Simulation summary

compound  space group  system  experiment  theory  remark  result
MgIn3  Cmmm  -  -  revTPSS  doubtful: the k-mesh, or the interpolation on it, may be too coarse  near-Fermi-level density of states (DOS, window half-width ≈ 0.2 eV) 0.406 states/eV per atom; avg. Fermi velocity vF 10.13 10⁵ m/s
CuCoNi  I4mm  -  -  DFT-PBEsol  -  heat of formation 0.06 eV per atom
tetragonal Ca2ZrPbO6  P4/mmm  -  -  DFT-PBE  -  average volume per atom 14.9 Å³ per atom
In2GaPAs2  Cm  -1% uniaxial strain along [001]  -  DFT-PBE  -  calculated electronic band gap 0.16 eV
orthorhombic BaSrRu2O6  Imm2  sheared by +4.5% between the [001] and [100] axes  -  PET-OMat-S (machine-learned potential)  -  ΔE vs. the undeformed cell 3.957 meV/atom; tangential stress 2.563 GPa
monoclinic KLiTa2O6  C2  -  -  DFT-PBE  doubtful: it includes the strain energy of another functional's geometry  heat of formation -2.61 eV per atom
BAlN2  P3m1  -  -  DFT-r2SCAN  -  calculated minimum direct band gap 5.676 eV
tetragonal InAl2N3  I-4m2  -  -  DFT-PBEsol  -  average volume per atom 12.0 Å³ per atom
Sc2AlBi3  P-6m2  -  -  rSCAN  -  near-Fermi-level density of states (DOS, window half-width ≈ 0.2 eV) 0.295 states/eV per atom
monoclinic ordered CoGe0.5Si0.5  P21  -1.5% uniaxial strain parallel to [100]  -  DFT-PBEsol  -  ΔE vs. the undeformed cell 2.134 meV/atom; uniaxial stress (tension positive) -4.117 GPa
trigonal ordered MoSe0.5Te1.5  P3m1  -  -  DFT-PBEsol  -  calculated electronic band gap 0.42 eV
zinc-blende AlP  F-43m  -  density 2.4 g/cm³ (cubic, 300 K), a = 5.451 Å (cubic)  DFT-PBE  -  density 2.299 g/cm^3; mean nearest-neighbor separation 2.387 Å; a 5.512 Å; ⟨dNN⟩ (Al site, 4-fold coordination) 2.387 Å
trigonal ordered Sn0.5Ge0.5  P3m1  (0001) in-plane biaxial strain of -2.4%  -  PET-OMat-S (machine-learned potential)  -  average volume per atom 29.1 Å³ per atom
orthorhombic KBiZr2O6  Amm2  external pressure of 8 GPa  -  GLLB-SC  -  calculated electronic band gap 6.63 eV
triclinic K2Li8TaNbO10  P1  (010) in-plane biaxial strain of -0.8%  -  optB86b-vdW  -  mh* (harmonic average over directions) 2.063 m₀
monoclinic manganese pyrophosphate  P21/c  -  -  RPBE  not the ground state  calculated electronic band gap 2.03 eV